With r2SCAN+rVV10, we obtain for a-Ge–Te–S (16 at.% Ge, 50 at.% Te and 34 at.% S) (remark: a learned potential made the glass; the alloy has partly unmixed) a constant-volume specific heat (harmonic approximation, 100 K) of 0.196 kJ/(kg K), a constant-volume specific heat (harmonic approximation, 150 K) of 0.231 kJ/(kg K), a constant-volume specific heat (harmonic approximation, 200 K) of 0.251 kJ/(kg K), a constant-volume specific heat (harmonic approximation, 250 K) of 0.262 kJ/(kg K), a constant-volume specific heat (harmonic approximation, 300 K) of 0.270 kJ/(kg K) and a constant-volume specific heat (harmonic approximation, 400 K) of 0.278 kJ/(kg K).
With r2SCAN, we obtain for amorphous silicon magnesium boron oxynitride (Si0.63Mg0.21B0.16O1.223N0.325) (remark: a learned potential made the glass) a static dielectric constant ε0 of 5.997.